Simulation summary

MACE-MPA-0 (machine-learned potential) predicts that ordered Sn0.5Ge0.25Si0.25O2 (space group C2, no. 5) has a Θ_D (elastic) of 282.1 K.
rigid-ion Morse (force field) predicts that BaSrZrSnO6 (space group I-4) (remark: doubtful) has a Θ_D (elastic) of 531.5 K.
PET-OMAD-S (machine-learned potential) predicts that ordered Sn0.25Ge0.75S1.5Se0.5 (space group R-3m, no. 166) has a Θ_D (elastic) of 314.1 K.
PET-MAD-S 1.6 (machine-learned potential) predicts that ordered Ge0.25Si0.75 (space group C2/m, no. 12) has a Θ_D (elastic) of 490.1 K.